{"formula": "La2Si2O7 (amorphous)", "case": "reaction La-O + NH3 → La-NH2 + H-O of one molecule with one La-O bond, local geometry of one bond selected for a low transition state: length 2.36 Å, La–O–La angles involving it 109° and 110°, 7 O nearest neighbours at the attacked La, 3 La at the leaving O", "xc": "transition-state theory on r2SCAN+rVV10", "remark": "not checked against measurements; a learned potential made the glass; other bonds change too; may be several orders of magnitude too high; the search is unsure in glasses with a metal; the attacked bond doesn't fully break; no tunnelling or back reaction", "log10(k/s⁻¹) at 25 °C, with the molecule already next to the bond": 10.9, "log10 of the reaction rate per bond in s⁻¹ at 25 °C, in equilibrium with the gas at 1 bar": 1.4}
{"formula": "ordered Hf0.5Zr0.5O2", "sg": "Pc, #7", "case": "complex formed by a tantalum dopant on a hafnium site and hydrogen in an interstitial position, μ_tot(q = 0) = 0 μB, μ_tot(q = -1) = 1 μB, q = -1 in a metastable atomic configuration", "xc": "r2SCAN + one-dimensional multiphonon theory with HSE06 coupling", "remark": "from an extrapolated curve; such values missed their lab check badly, and real capture can be far faster", "direct MPE electron capture cross section at 300 K (initial charge 0) [cm²]": 1.3e-15}